Computed values

r2SCAN ΔSCF on r2SCAN+rVV10 geometries predicts that a surface O atom (bonded to 4 La; 1.0 Å below the adsorbate-free surface's top heavy atom) beside the adsorbed product of the step SiMe3(NMe2) → SiMe3* + NMe2* on bare hexagonal La2O3(0001) (coverage 0.83 per nm²) (remark: its lab check passed, but had no case like this; the substrate's O line converged slowly; the product may have lower forms; a little less sure, as it converged slowly) has an oxygen 1s core-electron binding energy shift (ΔCEBE) from the same level in the substrate of -0.20 eV and a screening component of the substrate-referenced oxygen 1s binding-energy shift of 0.12 eV.